Compound & Symmetry & System & Functional & Result \\
\hline
C$_6$H$_{11}$NO$_2$ & Pna2$_1$ & at 2 gigapascals & rVV10 & computed lowest direct bandgap 4.533 eV \\
HfSi$_6$C$_3$Ge$_4$ & R3m & - & PET-MAD-S 1.6 (machine-learned potential) & lowest zone-center optical phonon frequency (negative if imaginary) 23.93 1/cm \\
Co$_3$Pd$_2$ & P4/mmm & - & PBEsol+SOC & magnetic moment 1.2 Bohr magnetons per atom \\
Ca$_2$MgAg$_4$Al$_3$ & P-4m2 & - & TPSS & average DOS within approximately ±0.2 eV of the Fermi level 0.465 states/eV per atom \\